Computed values

## Co6InLa12 in Im-3
DFT-r2SCAN results
density of states at the Fermi level: 0.83 per eV per atom

## Ca3Zn4Zr in P4/mmm
DFT-r2SCAN results
density of states at the Fermi level: 0.57 per eV per atom

## PPtS in P2_13
DFT-r2SCAN results
density of states at the Fermi level: 0.31 per eV per atom

## Te3Zr2 in C2/m
r2SCAN+rVV10 results
density of states at the Fermi level: 0.49 per eV per atom

## Sr2Pd3Ga4Ge in P-4m2
DFT-r2SCAN results
density of states at the Fermi level: 0.48 per eV per atom

## Sr2ScPt4Ge3 in P-4m2
DFT-r2SCAN results
density of states at the Fermi level: 0.43 per eV per atom

## As2CuMg in Fmmm
DFT-r2SCAN results
density of states at the Fermi level: 0.37 per eV per atom

## Co3RuS8 in R-3
DFT-r2SCAN results
density of states at the Fermi level: 0.31 per eV per atom

## cementite-type CCr3
DFT-r2SCAN results
density of states at the Fermi level: 0.60 per eV per atom

## CSTiZr in P6_3mc
DFT-r2SCAN results
density of states at the Fermi level: 0.22 per eV per atom

## RuScV in Cmcm
DFT-r2SCAN results
density of states at the Fermi level: 0.64 per eV per atom

## Sr3CuGa3 in C2/m
DFT-r2SCAN results
density of states at the Fermi level: 0.66 per eV per atom